Within RPBE on rescaled r2SCAN geometries, a freestanding 0.7-nm-thick (10-10)-oriented thin film of ruthenium in P63/mmc, No. 194 (6 atomic layers thick, both surfaces Ru-terminated and cut 0.78 Å above the subsurface layer, ordered H overlayer of 8.7 atoms nm⁻² on top, T = 300 K, current in the [0001] direction) (remark: not checked against measurements; functionals differ widely on its moments) is found to have a ballistic conductance per width (Fermi level shifted by -0.2 eV) of 10.4 G₀/nm, a ballistic conductance per width (Fermi level shifted by -0.1 eV) of 10.1 G₀/nm, a ballistic conductance per width (Fermi level shifted by +0.1 eV) of 9.50 G₀/nm and a ballistic conductance per width (Fermi level shifted by +0.2 eV) of 10.8 G₀/nm. Within ωB97M-V//ωB97X-D3(BJ), the gas-phase ion-pair formation e⁻ + GaMe2(NCO) → GaMe(NCO)⁺ + CH3⁻ + e⁻ (remark: not checked against measurements) is found to have a thermochemical threshold energy at 0 K of 10.06 eV.